Formula & Case & Method & Remark & Result \\
\hline
interstitial H in amorphous In-Sn oxide (In:Sn = 1:1) & - & DD-PBE0 & a learned potential made the glass; not checked against measurements; some of its traps are shallow in r2SCAN, and may ionise in a larger cell & standard deviation over sites of the transition level (+1/-1) 0.24 eV; standard deviation over sites of the transition level (+1/-1, after any downhill hop at each charge) 0.24 eV \\
Si3H8(ads) → SiH3SiH2SiH2(ads) + H(ads) on Mo3Si(110) (Si termination, O precoverage 17.0 nm⁻²) & simulation cell of 1.35 nm² in the surface plane & harmonic transition-state theory on r2SCAN+rVV10//rev-vdW-DF2 & the same calculation in rev-vdW-DF2 missed its lab check on clean surfaces' barriers; the layer has a lower arrangement that the search missed; the surface itself rearranges; counts from the reactant's rearranged layer; the top may be too high, as its layer is in a higher form than the reactant's; the search may have missed a lower arrangement of the layer; may include a further rebuilding of the surface; a lower path, on which other bonds change too, may exist & log10 of the reaction probability per collision from the gas (300 °C, if the layer doesn't block it) -9.6 \\
protonolysis reaction ZrH2F2(g) + H2(g) → ZrH3F(g) + HF(g) & - & ωB97X-D3(BJ) & - & Zr-F distance (reacting bond in the first reactant) 1.89 Å; Zr-F Mayer bond order (reacting bond in the first reactant) 0.96; Hirshfeld charge on the Zr in the first reactant 0.87 e; H-H distance (reacting bond in the second reactant) 0.76 Å; H-H Mayer bond order (reacting bond in the second reactant) 1.00 \\
bare diamond(100), with symmetric dimers (2×1) & Hf atom (in C8H23HfN4; bonded to 4 N, and to C of the surface) of reacted Hf(NMe2)4 (split into C8H23HfN4 (on C) and H (on C)), coverage 0.99 per nm² & HSE06 ΔSCF on r2SCAN+rVV10 geometries & its lab check passed, but had no case like this; its calibration, in a metal, may not carry over; other products may be lower; less sure for a transition metal in a compound & core-level Hf 4f7/2 binding energy (from the vacuum level of the adsorbate-free surface, calibrated to one measured line) 20.58 eV \\
IM2 along the aqueous-phase pathway for Si–N bond breaking by the H2PO4⁻ anion in the Si(OH)2F-NHSiH3 cluster model of silicon nitride & 3 further explicit waters, etchant at 1 mol/L, associative path; at this point: adduct & B3LYP-D4/C-PCM & - & Si-N distance (bond to the leaving group) 2.012 Å \\
amorphous SiO2 with 4.1 OH per nm² & surface Si atom (bonded to 3 O, and to O of the adsorbate; 1.7 Å below the adsorbate-free surface's top heavy atom) beside intact adsorbed OH, coverage 0.69 per nm² & PBEsol ΔSCF on r2SCAN+rVV10 geometries & its lab check passed, but had no case like this; one small patch, and a learned potential made the glass; the surface is metastable, as it has a lower form; a bond of the surface opens & core-level Si 2p3/2 binding energy (from the vacuum level of the adsorbate-free surface, calibrated to one measured line) 108.02 eV; core-level Si 2p3/2 binding-energy shift (relative to the substrate's own line) -0.57 eV \\
corundum (Al2O3) & (C(O) + La(Al)) complex, charge -1, spin 1/2, about C1 symmetry, nucleus: O with 4 Al at 1.84 to 2.04 Å, 2.68 Å from the atom with the most spin & HSE06 & - & principal ¹⁷O hyperfine value (smallest in size) -16.8 MHz; principal ¹⁷O hyperfine value (middle in size) -16.8 MHz; principal ¹⁷O hyperfine value (largest in size) -34.4 MHz; core-polarization part of the isotropic ¹⁷O hyperfine coupling 4.37 MHz \\
clean m-ZrO2(-111) & C atom (bonded to 2 H, C and Al, and to Zr of the surface) of intact adsorbed AlEt3, coverage = 0.75/nm2 & PBEsol ΔSCF on r2SCAN+rVV10 geometries & its lab check passed, but had no case like this & core-level C 1s binding energy (from the vacuum level of the adsorbate-free surface, calibrated to one measured line) 288.72 eV \\
monoclinic Ga2O3 & Fe(i), defect conc. 1E20/cm3, q = +3, 5 unpaired e⁻, excl. free-carrier scattering & r2SCAN + T-matrix and Boltzmann transport & this method missed its lab check on dopants that give free carriers; the defect's scattering is probably a little low; leaves out scattering by the defect's spin or reorientation; the longest shear waves are probably too slow & mean phonon-defect scattering rate (1 THz) 2.4 ns⁻¹ \\
F-covered AlN(0001) (3 F per 4 topmost Al) & Si atom (bonded to 4 H) of intact adsorbed SiH4, coverage = 1.00/nm2 & HSE06 ΔSCF on r2SCAN+rVV10 geometries & its lab check passed, but had no case like this; the slab has an unscreened polarization field; the slab's own field lowers the top's lines by roughly 0.55 eV against the substrate's; a bond of the surface opens & core-level Si 2p3/2 binding energy (from the vacuum level of the adsorbate-free surface, calibrated to one measured line) 107.14 eV \\
interface-adjacent H interstitial in the SiO2/GaN(1-100) heterostructure & 3.3 Å from interface 1 in a-SiO2, bonded to 1 O for q = +1 and to 1 Si for q = -1 & TASK & one site in one model; shallow levels aren't counted; its depth differs with its charge & stable charge with the Fermi level at the VBM of GaN 1 e; stable charge with the Fermi level at the CBM of GaN -1 e \\
(-111)-oriented monoclinic HfO2 after surface hydroxylation (2.3 × 10¹⁴ terminal and 2.3 × 10¹⁴ bridging OH groups/cm²) & Cl atom (in C2H6ClSi; bonded to Si, and to Hf of the surface) of reacted SiMe2Cl2 (split into C2H6ClSi (on Hf and O) and Cl (on Hf)), coverage = 0.76/nm2 & r2SCAN ΔSCF on r2SCAN+rVV10 geometries & not checked against measurements; other products may be lower & core-level Cl 2p3/2 binding-energy shift (relative to Cl bonded to Si in gaseous SiMe2Cl2) -1.02 eV; initial-state part of the Cl 2p3/2 shift (relative to Cl bonded to Si in gaseous SiMe2Cl2) 0.34 eV; final-state (screening) part of the Cl 2p3/2 shift (relative to Cl bonded to Si in gaseous SiMe2Cl2) -1.36 eV \\